DFT results

At the SevenNet-l3i5 (machine-learned potential) level, Rh<sub>8</sub>Cu (I4/mmm, tetragonal) shows a shear modulus (Hill average) of 95.83 GPa, a Young's modulus (Hill average) of 254.1 GPa, an elastic constant C11 of 403.9 GPa, an elastic constant C12 of 119.2 GPa, an elastic constant C13 of 207.6 GPa and an elastic constant C33 of 313.6 GPa. At the GGA-PBEsol level, the point defect Gd<sub>In</sub> in chalcopyrite CuInSe<sub>2</sub> (I-42d, tetragonal) (site fraction 1/8) shows a net spin moment of the cell of 7.022 μB and a largest spin moment on one atom of 6.780 μB. According to GGA-PBEsol, the point defect Ga<sub>P</sub><sup>0</sup> (site 2 of 5) in In<sub>3</sub>Ga<sub>4</sub>P<sub>5</sub>As<sub>2</sub> (Cm, monoclinic) (vs. pure elements, 42 atoms/cell) (remark: doubtful: it relaxed to a cell whose proportions differ from the given one's by over 8%) has a formation energy of 2.00 eV. At the PET-OMat-S (machine-learned potential) level, the point defect V<sub>As</sub><sup>0</sup> in ordered LaP<sub>0.5</sub>As<sub>0.5</sub> (P4/mmm, tetragonal) (vs. pure elements, 32 atoms/cell) shows a formation energy of 2.71 eV. According to GGA-PBEsol, MgRh<sub>3</sub>B (Pm-3m, cubic) has a density of states within about 0.4 eV of the Fermi level of 0.807 states/eV per atom, a shear modulus (Hill average) of 108.3 GPa, a Young's modulus (Hill average) of 274.8 GPa, an elastic constant C11 of 421.7 GPa, an elastic constant C12 of 86.75 GPa and an elastic constant C44 of 80.27 GPa. At the HSE level, the (110) FeCo<sub>4</sub>Al<sub>5</sub> surface (P4/mmm, tetragonal) (4.0 Å slab) shows a magnetic moment of 0.88 μB per atom. According to HSE, the point defect Sb<sub>In</sub><sup>0</sup> in Ca<sub>3</sub>InNSb<sub>2</sub> (Immm, orthorhombic) (calculated in a cell of 35 atoms) has a density of states within about 0.4 eV of the Fermi level of 0.062 states/eV per atom. According to r2SCAN+D3(BJ)-ATM, the (010) Rb<sub>2</sub>TiF<sub>5</sub> surface (Immm, orthorhombic) (6.3 Å slab) has a surface energy of 0.53 J/m². According to HSE, Sr<sub>2</sub>NiPt<sub>5</sub>Ga<sub>8</sub> (I4/mmm, tetragonal) (small pair separation) (remark: doubtful: it includes the strain energy of another functional's geometry) has an interaction energy of the pair (negative for attraction) of 0.160 eV. According to SOGGA, Ce<sub>4</sub>Cu<sub>4</sub>O<sub>4</sub>TeS<sub>3</sub> (I4mm, tetragonal) has a largest spin moment on one atom of 0.868 μB. According to HSE, the (100) GaMoO<sub>4</sub>F surface (P4/nmm, tetragonal) (16.9 Å slab) has a calculated smallest direct gap of 4.554 eV. According to HSE, the (11-20) ordered Cd<sub>0.25</sub>Zn<sub>0.75</sub>Te surface (R3m, rhombohedral) (8.7 Å slab) has an ionization energy of 5.77 eV. According to SOGGA, Mg<sub>2</sub>AgPd<sub>3</sub>Al<sub>4</sub> (P1, triclinic) has a density of states within about 0.4 eV of the Fermi level of 0.322 states/eV per atom and an energy of mixing from MgAg2Al2 and MgPd2Al2 in the C2/m structure of -8.202 meV/atom. At the GGA-PBEsol level, the (100) Fe<sub>3</sub>Co surface (P4/nmm, tetragonal) (4.2 Å slab) shows a work function of 3.98 eV. According to GGA-PBEsol, the point defect P<sub>O</sub> in CaGd<sub>2</sub>O<sub>4</sub> (Fd-3m, cubic) (site fraction 1/16) has a lattice constant a of 9.762 Å, a mean distance from the doped site to its 4 nearest neighbours of 2.744 Å and a change in volume per atom of 3.018 %. According to r²SCAN, the point defect K<sub>La</sub> (site 3 of 3) in BaLa<sub>5</sub>Sb<sub>6</sub> (C2/m, monoclinic) (site fraction 1/15) has a substitution energy of 3.77 eV. According to GGA-PBEsol, the (111) Fe surface (Fm-3m, cubic) (7.9 Å slab) (remark: doubtful) has a magnetic moment of 0.65 μB per atom. According to r2SCAN+D3(BJ)+SOC, the (110) V<sub>5</sub>Sb<sub>4</sub> surface (I4/m, tetragonal) (20.7 Å slab) (remark: doubtful: it includes the strain energy of another functional's geometry) has a surface energy of 0.90 J/m². According to WC, the point defect As<sub>Sn</sub> in CaYSn<sub>2</sub> (P4/mmm, tetragonal) (site fraction 1/16) has a density of states within about 0.4 eV of the Fermi level of 0.605 states/eV per atom. At the HISS level, a (11-20)-cut slab of SrAgCu (roughly 11 Å in thickness, outermost Ag sites occupied by Au) shows a calculated band gap of 0.00 eV. According to GGA-PBEsol, Ni substituting for Co in Co2Cu5Al (R-3m) (25% Ni) has a lattice constant a of 2.541 Å, a lattice constant c of 49.31 Å, a mean distance from the doped site to its 12 nearest neighbours of 2.512 Å and a change in volume per atom of -0.097 %. At the GGA-PBEsol level, HfTaN (P4/nmm, tetragonal) shows a formation energy of -1.21 eV per atom. At the vdW-DF-C09 level, the (11-20) Co<sub>2</sub>Ag<sub>2</sub>Cu surface (R3m, rhombohedral) (8.0 Å slab) (remark: doubtful: it includes the strain energy of another functional's geometry) shows a surface energy of 1.71 J/m². According to SG4, the point defect Se<sub>S</sub> in Pd<sub>3</sub>In<sub>2</sub>S<sub>2</sub> (R-3m, rhombohedral) (site fraction 1/8) has a density of states within about 0.4 eV of the Fermi level of 0.425 states/eV per atom.